Computed values

HSE06 hybrid DFT run on (010) orthorhombic zinc silicon nitride surface, thickness t = 9.5 Å finished: IP = 6.94 eV
DFT (PBE) run on L12 Ni3Fe, Cr_{Fe} defect, 1 in every 8 substituted finished: density of electronic states g(E) within roughly 0.4 eV on either side of the Fermi level = 0.934 states/eV per atom, spin polarization near EF = -40.16 %, net spin magnetization integrated over the cell = 36.73 Bohr magnetons, maximum site-projected spin moment = 2.955 Bohr magnetons
rev-vdW-DF2 run on SnGeSe2 in No. 26, 2D form, N = 2 layers finished: calculated Eg = 0.76 eV
r2SCAN meta-GGA run on FeGa in No. 221, Si_{Ga} defect, 1 in every 16 substituted finished: density of electronic states g(E) within roughly 0.4 eV on either side of the Fermi level = 0.881 states/eV per atom, spin polarization near EF = -65.30 %, net spin magnetization integrated over the cell = 33.78 Bohr magnetons, maximum site-projected spin moment = 2.400 Bohr magnetons
r2SCAN meta-GGA run on Hf2Ni8AsP3 in No. 38 finished: density of electronic states g(E) within roughly 0.4 eV on either side of the Fermi level = 0.654 states/eV per atom, alloy formation enthalpy from the P42/mnm parent compounds HfNi4As2 and HfNi4P2 = 1.996 meV per atom
r2SCAN meta-GGA run on SiC (carborundum) in No. 5, neutral Si_{C} defect (site 3 of 3), calculated in a cell of 30 atoms finished: density of electronic states g(E) within roughly 0.4 eV on either side of the Fermi level = 0.151 states/eV per atom
MACE-MPA-0 (machine-learned potential) run on pyrite-type palladium diarsenide finished: E_form = -0.32 eV per atom
DFT (PBEsol) run on Y2InAlO6 in No. 146 finished: conduction-band effective mass = 0.43 m₀